| formula | system | theory | remark | result |
|---|---|---|---|---|
| amorphous In-Zn oxide (In:Zn = 1:3) | Zn atom (neighbours O at 1.96, 1.96, 2.14, 2.25 and 2.45 Å; H at 2.00 Å; nearest metal Zn at 2.74 Å; 2.0 Å from the defect) at interstitial H (charge 0; as H on metal; nearest metals Zn at 1.7 Å, Zn at 2.0 Å, Zn at 2.2 Å, Zn at 2.7 Å and Zn at 2.8 Å) | DFT (r2SCAN) | a learned potential made the glass; the structure isn't a minimum in HSE06; this form is never the stable one in HSE06 | atomic s spin population ρs in the PAW sphere -0.006 electrons; l = 1 projected spin population in the atom's PAW augmentation sphere -0.001 electrons; nd↑ − nd↓ in the atom's PAW sphere 0.015 electrons |
| amorphous phase of In-Ga-Zn-O with 1:2:1 cation stoichiometry | H atom (neighbours Zn at 1.94 Å (which has 4 O); nearest O at 2.18 and 2.59 Å) with the most spin in its sphere at interstitial H (charge 0; as H on metal; nearest metals Zn at 1.9 Å, Ga at 2.7 Å, Ga at 3.0 Å, Ga at 3.2 Å and Zn at 3.4 Å) | HSE06 on r²SCAN geometries | a learned potential made the glass; the structure isn't a minimum in HSE06; this form is never the stable one in HSE06 | atomic s spin population ρs in the PAW sphere 0.316 electrons |
| amorphous InGaZnO₄ | In atom (neighbours O at 2.01, 2.11, 2.20, 2.22 and 2.30 Å; nearest metal Ga at 3.13 Å; 4.67 Å from the defect) at an O vacancy (charge +1; the missing O was bonded to 1 In, 1 Ga and 1 Zn; nearest metals Ga at 1.9 Å, Zn at 2.3 Å, In at 2.5 Å, Zn at 3.2 Å and In at 3.4 Å) | HSE06 on r²SCAN geometries | a learned potential made the glass; it may ionize in a larger cell; this form is never the stable one in HSE06 | atomic s spin population ρs in the PAW sphere 0.006 electrons; l = 1 projected spin population in the atom's PAW augmentation sphere 0.003 electrons; nd↑ − nd↓ in the atom's PAW sphere 0.001 electrons |
| amorphous phase of In-Ga-Zn-O with 1:1:2 cation stoichiometry | O atom (neighbours Ga at 1.87 Å (which has 4 O), Zn at 1.94 Å (4 O), In at 2.07 Å (3 O); 3.43 Å from the defect) at an O vacancy (charge +1; the missing O was bonded to 1 In, 1 Ga and 2 Zn; nearest metals In at 1.6 Å, Zn at 2.3 Å, Zn at 2.5 Å, Ga at 2.7 Å and Zn at 3.5 Å) | LAK on r²SCAN geometries | a learned potential made the glass; this form is never the stable one in HSE06 | atomic s spin population ρs in the PAW sphere 0.003 electrons; l = 1 projected spin population in the atom's PAW augmentation sphere 0.061 electrons |